First-principles data

At the PBEsol+DMFT level, a (100) film of ScFeSi (about 10 Å thick (on the ordered crystal's own axes), with Mn for the outermost Fe) shows a maximum dynamically screened moment of a d shell in the paramagnetic state of 2.941 Bohr magnetons and a maximum short-time (τ = 0) d-shell moment of 3.201 Bohr magnetons.
At the PBEsol+DMFT level, FeCoPtNi [I-4m2] shows a maximum dynamically screened moment of a d shell in the paramagnetic state of 2.534 Bohr magnetons and a maximum short-time (τ = 0) d-shell moment of 2.772 Bohr magnetons.
According to PBEsol+DMFT, a Cr-for-Si substitution in orthorhombic Ba2SiO4 [Pnma] (1 in 4) has a maximum dynamically screened moment of a d shell in the paramagnetic state of 1.840 Bohr magnetons and a maximum short-time (τ = 0) d-shell moment of 2.215 Bohr magnetons.
At the PBEsol+DMFT level, a (110) slab of Ti3FeIr2 [P4/mmm] (6.2 Å film) shows a maximum dynamically screened moment of a d shell in the paramagnetic state of 2.200 Bohr magnetons and a maximum short-time (τ = 0) d-shell moment of 2.530 Bohr magnetons.